We ran transition-state theory on r2SCAN+rVV10 on the reaction Ru(acac)2(CO)2 → Ru(acac)(CO)2* + acac* (Ru(acac)2(CO)2 = bis(acetylacetonato)dicarbonylruthenium) at a full inhibitor layer of butanethiol (bound by BuSH → C4H9S* + ½ H2; 6.1 per nm²) on clean (111) facet of Cu (10 Pa gas pressure, 1.48 nm² cell) (remark: not checked against measurements; a surface atom is drawn up, over an unknown barrier; from a constrained structure, not a true saddle; its electronic state is in doubt; the final products' energy is unknown; with estimated vibrations) and found that its log10(net TOF / s⁻¹) at 150 °C, without competing reactions is -33.2, its log10(net TOF / s⁻¹) at 250 °C, without competing reactions is -27.2 and its log10(net TOF / s⁻¹) at 350 °C, without competing reactions is -23.2. We ran r2SCAN+rVV10 on the reaction TiBr4 → TiBr3* + Br* on clean TiN(100) (1.16 nm² supercell) and found that its Bader partial charge on the reacting N atom in the transition-state structure is -1.89 e and its Bader partial charge on the reacting Br atom in the transition-state structure is -0.68 e. We ran rev-vdW-DF2//r2SCAN+rVV10 on the reaction O-H* + Ru(cymene)(chd) → O-Ru(cymene)(chd·H)* (Ru(cymene)(chd) = (1,3-cyclohexadiene)(p-cymene)ruthenium) on amorphous Ta2O5 surface bearing 4.7 OH groups per nm² (1.27 nm² supercell) (remark: not checked against measurements; one patch of a glass that a learned potential made; other bonds change too; the slab has a lower form) and found that its ΔE_rxn (separated reactants → adsorbed products) is -0.86 eV. We ran transition-state theory on rev-vdW-DF2//r2SCAN+rVV10 on tetrakis(dimethylamido)hafnium adsorbed on a full inhibitor layer of (dimethylamino)trimethylsilane (bound by SiMe3(NMe2) + H* → SiC3H9* + C2H7N; 2.3 per nm²), less one molecule per cell, on rutile SnO2(110) with 4.7 nm⁻² terminal OH and 4.7 nm⁻² bridging OH (10 Pa gas pressure, 1.29 nm² cell) (remark: not checked against measurements; sensitive to the slab's thickness; with estimated vibrations) and found that its log10(equilibrium coverage) of the molecularly adsorbed species at 250 °C, as a fraction of sites and with reactions neglected is -6.5. We ran r2SCAN+rVV10 on SiH3Cl adsorbed on Si0.5Ge0.5(100)(2×1) at 1 ML Cl coverage (one Cl on each dimer atom) (1.22 nm² supercell) (remark: not checked against measurements; one random arrangement of the alloy) and found that its molecular ΔE_ads (negative for binding) is -0.20 eV. We ran rev-vdW-DF2//r2SCAN+rVV10 on the reaction MoOCl3* + H2 → MoHOCl2* + HCl on amorphous TiO2 with 4.1 OH per nm², carrying the product of O-H* + MoOCl4 → O-MoOCl3* + HCl (1.46 nm² supercell) (remark: not checked against measurements; one patch of a glass that a learned potential made) and found that its ΔE_rxn (separated reactants → adsorbed products) is 0.64 eV, its reaction energy from the separated reactants to the separated products is 0.95 eV and its byproduct desorption energy, E_des is 0.31 eV. When bis(cyclopentadienyl)cobalt adsorbed on a full inhibitor layer of acetic acid (bound by AcOH → C2H3O2* + ½ H2; 6.8 per nm²), less one molecule per cell, on clean (0001) facet of Co (10 Pa gas pressure, 1.47 nm² cell) is calculated with transition-state theory on r2SCAN+rVV10 (remark: not checked against measurements; its electronic state is in doubt; the inhibitors move aside, over an unknown barrier; with estimated vibrations), the log10(equilibrium coverage) of the molecularly adsorbed species at 250 °C, as a fraction of sites and with reactions neglected is -8.3. We ran rev-vdW-DF2//r2SCAN+rVV10 on the reaction [C8H17O3P]H* + HfCp(NMe2)3 → [C8H17O3P]Hf(C5H5)(NMe2)2* + HNMe2 (HfCp(NMe2)3 = (cyclopentadienyl)tris(dimethylamido)hafnium) at a full inhibitor layer of octylphosphonic acid (bound by OctPO3H2 → PC8H18O3* + ½ H2; 5.7 per nm²), less one molecule per cell, on clean (0001) facet of Ru (1.57 nm² supercell) (remark: not checked against measurements; from a constrained structure, not a true saddle; the reference layer relaxed to a lower form) and found that its ΔE‡ relative to the separated reactants is 6.76 eV and its activation barrier relative to the adsorbed state is 7.42 eV. When the reaction MoO2(acac)2 → C10H13MoO6* + H* (by C-H scission; MoO2(acac)2 = bis(acetylacetonato)dioxomolybdenum) at a full inhibitor layer of aniline (bound by aniline → C6H6N* + ½ H2; 2.7 per nm²), less one molecule per cell, on bare W(110) (1.48 nm² cell) is calculated with r2SCAN+rVV10 (remark: not checked against measurements), the ΔE‡ relative to the separated reactants is -4.11 eV, the activation barrier relative to the adsorbed state is 0.81 eV, the ETS(inhibited) − ETS(uninhibited), each at its best site is 2.19 eV and the ΔE_rxn (separated reactants → adsorbed products) is -4.84 eV. We ran transition-state theory on r2SCAN+rVV10 on the reaction Ru(tmm)(CO)3 → C7H5O3Ru* + H* (by C-H scission; Ru(tmm)(CO)3 = tricarbonyl(trimethylenemethane)ruthenium) at a full inhibitor layer of acetic acid (bound by AcOH → C2H3O* + O* + ½ H2; 3.9 per nm²), less one molecule per cell, on bare Mo(110) (1.54 nm² cell, gas at 10 Pa) (remark: not checked against measurements; with estimated vibrations) and found that its base-10 logarithm of the unimolecular rate constant from the adsorbed state in s⁻¹ at 250 °C is 4.3 and its log10 of the reactive sticking coefficient at 250 °C is -7.7. We ran transition-state theory on rev-vdW-DF2//r2SCAN+rVV10 on the reaction HfCl4 → HfCl3* + Cl* at a full inhibitor layer of 3-hexyne (bound by hexyne → C6H9* + ½ H2; 3.2 per nm²) on bare TaN(100) (cubic, distorted) (10 Pa gas pressure, 1.54 nm² cell) (remark: not checked against measurements; from a constrained structure, not a true saddle; its electronic state is in doubt; the ideal slab's distortion is peculiar to this cell; the inhibitors move aside, over an unknown barrier; with estimated vibrations) and found that its Arrhenius activation energy referenced to the adsorbed state at 250 °C is 1.71 eV, its base-10 logarithm of the unimolecular rate constant from the adsorbed state in s⁻¹ at 250 °C is -4.9, its log10(k_−1/s⁻¹) for the reverse step at 250 °C is 7.9 and its log10 of the site-normalised forward rate (s⁻¹) at 250 °C, reverse step neglected is -14.3. When the reaction [C4H10O3Si]H* + HfCl4 → [C4H10O3Si]HfCl3* + HCl at a full inhibitor layer of butyltrihydroxysilane (bound by Si(nBu)(OH)3 + OH* → SiC4H11O3* + H2O; 4.2 per nm²), less one molecule per cell, on amorphous HfO2 surface bearing 6.7 OH groups per nm² (10 Pa gas pressure, 1.19 nm² cell) is calculated with transition-state theory on ωB97M-V//r2SCAN+rVV10 (remark: not checked against measurements; an unconfirmed saddle; one patch of a glass that a learned potential made; the reference layer relaxed to a lower form; with estimated vibrations), the log10(net TOF / s⁻¹) at 150 °C, without competing reactions is -4.4, the log10(net TOF / s⁻¹) at 250 °C, without competing reactions is -1.1 and the log10(net TOF / s⁻¹) at 350 °C, without competing reactions is 1.2. We ran transition-state theory on r2SCAN+rVV10 on MoCl5 adsorbed on a full inhibitor layer of acetic acid (bound by AcOH + OH* → C2H3O2* + H2O; 3.4 per nm²) on amorphous WO3 with 4.1 × 10¹⁴ OH/cm² (model of W native oxide) (10 Pa gas pressure, 1.46 nm² cell) (remark: not checked against measurements; one patch of a glass that a learned potential made; with estimated vibrations) and found that its log10(equilibrium coverage) of the molecularly adsorbed species at 400 °C, as a fraction of sites and with reactions neglected is -6.6. When the reaction [C4H12NSi]* + Mo(PhEt)2 → [C4H12NSi]Mo(PhEt)* + PhEt (Mo(PhEt)2 = bis(ethylbenzene)molybdenum) at a full inhibitor layer of bis(dimethylamino)dimethylsilane (bound by SiMe2(NMe2)2 + H* → SiC4H12N* + C2H7N; 1.8 per nm²) on amorphous Al2O3 surface bearing 7.2 OH groups per nm² (10 Pa gas pressure, 1.11 nm² cell) is calculated with transition-state theory on r2SCAN+rVV10 (remark: not checked against measurements; crowded by its periodic images; from a constrained structure, not a true saddle; one patch of a glass that a learned potential made; the slab has a lower form; with estimated vibrations), the log10(net TOF / s⁻¹) at 250 °C, without competing reactions is -15.5. When the reaction Ru(tmm)(CO)3 → Ru(tmm)(CO)2* + CO* (with further changes of bonds; Ru(tmm)(CO)3 = tricarbonyl(trimethylenemethane)ruthenium) on clean CoSi2(111) whose top three atomic planes are Si, Co and Si, in that order (1.10 nm² supercell) is calculated with r2SCAN+rVV10, the Bader partial charge on the reacting Co atom in the transition-state structure is -0.65 e, the Bader partial charge on the reacting Ru atom in the transition-state structure is 0.53 e and the Bader partial charge on the reacting C atom in the transition-state structure is 0.49 e. When bis(hexafluoroacetylacetonato)copper adsorbed on amorphous SiO2 surface bearing 4.1 OH groups per nm² (2.90 nm² supercell) is calculated with optB88-vdW//r2SCAN+rVV10 (remark: not checked against measurements; one patch of a glass that a learned potential made; the slab has a lower form), the molecular ΔE_ads (negative for binding) is -1.59 eV.